DFT results

formula  symmetry  case  method  remark  result
molybdenum  Im-3m, no. 229  Sc on Mo's site at the ⟨100⟩ edge dislocation, dislocation with b = ⟨100⟩ lying along ⟨011⟩ in the (011) slip plane, defect–image distance 8.9 Å along the line  PBEsol  -  distance between Sc and its closest neighboring atom in the bulk 2.76 angstrom; Löwdin atomic charge on Sc (bulk) 0.14 e
bare monoclinic ZrO2(-111)  -  surface Zr atom (bonded to 6 O, and to Cl of the adsorbate; 1.3 Å below the adsorbate-free surface's top heavy atom; one of 4 alike) beside reacted WCl6 (split into Cl5W (on O and Zr) and Cl (on Zr)), coverage 0.75 per nm²  HSE06 ΔSCF on r2SCAN+rVV10 geometries  its lab check passed, but had no case like this; its calibration, in a metal, may not carry over; other products may be lower; less sure for a transition metal in a compound  Zr 3d5/2 core-level binding energy (CLBE, from the surface's pre-adsorption vacuum level, aligned to one measured peak) 186.77 eV